DFT results

| Compound | Symmetry | Case | measured | Functional | Remark | Result |
|---|---|---|---|---|---|---|
| Cs2SnZn2Te4 | C2/m | (010) surface, 9.0 Å film | - | DFT (LDA) | - | computed lowest direct bandgap 1.054 eV |
| Ni2AuInSb | P3m1 | (11-20) surface plane, 4.2 Å film | - | DFT-PBEsol | - | work function Φ 4.59 eV |
| CuNbO3 | R-3 | - | - | TASK | - | electron effective mass 2.42 m_e |
| KEuSiS4 | P21/m | Al substitutional on Si (AlSi), 1 in 4 | - | DFT (r2SCAN) | doubtful | net spin magnetic moment per cell 26.49 μ_B |
| Mg3Zn3S4Te2 | P3m1 | As substitutional on S (AsS) (site 2 of 4), 1 in 12 | - | DFT (r2SCAN) | doubtful | substitutional energy 1.88 eV |
| La4Pt | I4/m | neutral La self-interstitial (La_i), 25-atom cell | - | DFT (r2SCAN) | - | electronic DOS in a window of about ±0.4 eV centered on the Fermi energy 1.148 states/eV per atom |
| Cd4ZnS4Te | I-4m2 | (100) surface, 6.2 Å film | - | hybrid DFT (HSE06) | - | mean nearest-neighbour distance 2.478 Å; separation of the closest pair of atoms 2.321 Å |
| Y3Co2Sn3 | C2/m | (010) surface plane, 4.3 Å film | - | DFT (r2SCAN) | - | computed energy band gap 0.00 eV |
| SrSnO3 | C2221 | N substituting for O (site 1 of 4), 1 in 24 | undoped SrSnO3 (orthorhombic perovskite, Pnma): band gap 4.27 eV (indirect) | r2SCAN50 | doubtful | computed largest gap near E_F 5.512 eV |
| Ta3Mo2Cr3N4 | P4mm | neutral Mo antisite on the Cr site (MoCr) (14-fold site), 48-atom cell, from the pure elements | - | DFT-PBEsol | - | ΔE_f 0.28 eV |
| K4H3F | Pm-3m | S substitutional on F (SF), 1 in 4 | - | DFT (r2SCAN) | - | net spin magnetic moment per cell 0.998 μ_B; largest local magnetic moment (spin contribution) 0.353 μ_B |
| V2Pt3Se5Te5 | Cm | - | - | r2SCAN+D3(BJ) | - | electronic DOS in a window of about ±0.4 eV centered on the Fermi energy 0.381 states/eV per atom; spin polarization ratio near the Fermi energy 44.69 %; largest local magnetic moment (spin contribution) 1.497 μ_B |
| CaCo4Cu3O12 | Im-3 | - | - | PBEsol+DMFT | - | largest persistent d-electron local moment in the paramagnet 0.580 μ_B; maximum equal-time d-shell moment 1.467 μ_B |
| NaAg2TlSe2 | P-3m1 | (11-20) surface plane, 6.7 Å film | - | hybrid DFT (HSE06) | - | computed lowest direct bandgap 1.543 eV |
| CaV2O5 | P21/m | Hf substitutional on Ca (Hf_Ca), 1 in 4 | - | r2SCAN+D3(BJ) | - | substitutional energy 0.75 eV |
| Na2SiTeO6 | R3 | neutral Si antisite on the Te site (SiTe), 40-atom cell, from the pure elements | - | SevenNet-0 (machine-learned potential) | doubtful | ΔE_f -1.98 eV |